a free-standing (100) film of 6 cation layers cut from cubic (fluorite, Fm-3m) CeO2, in-plane lattice relaxed, with areas as cut, bare
functional: r2SCAN+rVV10
remark: not checked against measurements
surface formation energy (mean of both faces): 1.77 J/m²
ΔE vs. bulk cubic (Fm-3m) fluorite: 542.3 meV per cation
magnitude of the vacuum-level step across the film: 0.00 eV

free-standing (100) slab of antipolar orthorhombic (Pbca) HfO2 with 5 cation layers, indexed with a = 10.0 Å, b = 5.2 Å, c = 5.0 Å, no adsorbates
functional: PBEsol on r2SCAN+rVV10 geometries
remark: not checked against measurements; it may have no barrier to the lower form; only metastable
surface formation energy (mean of both faces): 2.04 J/m²
energy measured from that of the bulk P21/c monoclinic structure: 711.8 meV per cation
magnitude of the vacuum-level step across the film: 0.19 eV

free-standing (100) slab of antipolar orthorhombic (Pbca) ZrO2 with 4 cation layers, indexed with a = 10.1 Å, b = 5.3 Å, c = 5.1 Å, no adsorbates
functional: one-shot HSE06 on r2SCAN+rVV10 orbitals and geometries
remark: not checked against measurements; it may have no barrier to the lower form; only metastable
surface formation energy (mean of both faces): 1.75 J/m²
energy measured from that of the bulk P21/c monoclinic structure: 784.4 meV per cation

vacuum-separated Hf0.5Zr0.5O2 (100) slab containing 6 cation planes and constructed from the non-centrosymmetric orthorhombic structure (space group Pca2_1), spontaneous polarization along c, Hf/Zr/Hf/Zr plane sequence, bare slab
functional: r2SCAN+rVV10
remark: not checked against measurements; it may have no barrier to the lower form; only metastable
surface formation energy (mean of both faces): 1.87 J/m²
energy measured from that of the bulk P21/c monoclinic structure: 535.8 meV per cation
excess energy over the most stable geometry identified for the same slab: 12 meV per cation
vacuum level on the side the polarization points toward minus that on the opposite side: -0.20 eV

freestanding (210) film of orthorhombic TiO2 (brookite, space group Pbca) with a thickness of 4 cation layers, indices for (a, b, c) = (9.2, 5.4, 5.1) Å, 4 H2O(ads) per 73 Å² on each side
functional: LDA on r2SCAN+rVV10 geometries
remark: the same calculation in r2SCAN+rVV10 missed its lab check
surface formation energy (mean of both faces, relative to the crystal and free H2O at 0 K): -0.32 J/m²
adsorption energy per H2O relative to the bare film (negative if favorable): -1.463 eV